DFT results

According to r²SCAN, CeFe2Si2 (space group I4/mmm) has a percent change of axes for 1 percent of volume (a) of 0.34 and a percent change of axes for 1 percent of volume (c) of 0.33. At the r²SCAN level, GdBiO3 (space group R-3) shows a percent change of axes for 1 percent of volume (a) of 0.15 and a percent change of axes for 1 percent of volume (c) of 0.69. According to r²SCAN, α-SrSiO3 (space group C2/c) has a percent change of axes for 1 percent of volume (a) of 0.42, a percent change of axes for 1 percent of volume (b) of 0.42 and a percent change of axes for 1 percent of volume (c) of 0.19. At the r²SCAN level, the rubidium zinc phosphide RbZn4P3 (space group P4/mmm, no. 123) shows a percent change of axes for 1 percent of volume (a) of 0.24 and a percent change of axes for 1 percent of volume (c) of 0.52.